{"formula": "rhombohedral Al3Ni2CoRu2", "sg": "R3m, #160", "case": "uniaxial [1-100] strain of +3%", "xc": "HSE06", "remark": "doubtful: the cells may be in different spin or electronic states, so their differences needn't come from the stated change", "DOS near E_F (about ±0.2 eV) [states/eV per atom]": 0.253, "spin polarization ratio near the Fermi energy [%]": 2.29, "maximum site-projected spin moment [Bohr magnetons]": 2.353}
{"formula": "monoclinic Si7Ge5", "sg": "Cm, #8", "xc": "PET-OMAD-S (machine-learned potential)", "formation energy [eV atom⁻¹]": 0.20}
{"formula": "tetragonal Bi2O2Se (bismuth oxyselenide)", "sg": "I4/mmm, #139", "xc": "HSE06", "calculated band gap E_g [eV]": 1.15}
{"formula": "La8Bi2Te4SeS", "sg": "C2/m", "xc": "PBEsol", "volume [Å³/atom]": 31.6}